compound & space group & system & observed & theory & remark & result \\
\hline
Ge$_2$C$_3$ & C2/m, No. 12 & on the lattice of Si2C3 & - & GFN1-xTB (tight binding) & - & hole eff. mass (directional harmonic avg.) 0.353 m₀ \\
MgCd$_3$Zn$_2$Se$_6$ & Cm, No. 8 & - & - & PET-OMat-S (machine-learned potential) & without LO-TO splitting & maximum zone-center phonon frequency (no LO-TO splitting) 274 cm⁻¹ \\
GeS2 & P42/nmc & +1% uniaxial strain along [001] & unstrained GeS2 (amorphous, glass): optical gap = 3.2 eV (approximate) & HSE06+D3 & - & calculated energy band gap 2.40 eV \\
La$_6$BiSbS$_6$ & Cm, No. 8 & - & - & MACE-MPA-0 (machine-learned potential) & without LO-TO splitting & maximum zone-center phonon frequency (no LO-TO splitting) 263 cm⁻¹ \\
Ag$_8$Cu & C2/m, No. 12 & - & - & EAM (force field) & - & V/N 16.5 A^3/atom \\
tetragonal zircon BiVO4 & I41/amd & - & - & HSE06 & - & calculated energy band gap 3.73 eV \\
Mn$_8$Sn & I4/mmm, No. 139 & +2% uniaxial strain along [001], other dimensions held & - & PET-OMat-S (machine-learned potential) & - & strain energy per atom 3.566 meV per atom; uniaxial stress (tension positive) 4.534 GPa \\
Zr$_2$PbP & P6$_3$/mmc, No. 194 & -1% biaxial strain in the (10-10) plane & - & PET-MAD-S 1.6 (machine-learned potential) & - & strain energy per atom 2.118 meV per atom; direction-averaged in-plane stress σ$_{ip}$ (positive for tension) -1.454 GPa \\